RPA@PBEsol//r2SCAN+rVV10 gives EtSH adsorbed on bare α-quartz SiO2(0001), closed by siloxane bridges (coverage 0.70 per nm², intact) (remark: not checked against measurements) an adsorption energy (negative if bound) of -0.21 eV. HSE06-D3//r2SCAN+rVV10 predicts that octafluorocyclobutane adsorbed on fluorinated monoclinic HfO2(001), with 7.6 bridging F per nm² (coverage 0.95 per nm², intact) (remark: not checked against measurements; one of several forms of this termination; the surface is metastable, as it has a lower form) has an adsorption energy (negative if bound) of -0.47 eV. HSE06-D3//r2SCAN+rVV10 gives NH2 adsorbed on Si(111), with one H on each top Si atom (coverage 0.87 per nm², intact) (remark: not checked against measurements; at best metastable, as a reacted form is lower in r2SCAN+rVV10; a bond of the surface opens) an adsorption energy (negative if bound) of -1.22 eV. RPBE-D3//r2SCAN+rVV10 predicts that SiH3 adsorbed on bare α-Al2O3(0001) (coverage 0.73 per nm², intact) (remark: not checked against measurements; at best metastable, as a reacted form is lower in r2SCAN+rVV10) has an adsorption energy (negative if bound) of -0.87 eV. r2SCAN+rVV10 gives MeCHO adsorbed on Ru(0001), with a quarter layer of O in hcp hollows (2×2) (coverage 0.99 per nm², intact) (remark: not checked against measurements) an adsorption energy (negative if bound) of -1.21 eV. r2SCAN+rVV10//rev-vdW-DF2 gives HCl on Cl-precovered Mo(321) (9.0 Cl/nm²) (1.11 nm² cell) (remark: the same calculation in rev-vdW-DF2 missed its lab check on clean surfaces) an adsorption energy E_ads (negative = bound) of -0.23 eV. ωB97M-V//r2SCAN+rVV10 gives SiH2(NEt2)2 adsorbed on hydroxylated bixbyite Y2O3(111), with 3.1 bridging OH per nm² (coverage 0.52 per nm², intact) (remark: not checked against measurements) an adsorption energy (negative if bound) of -2.15 eV.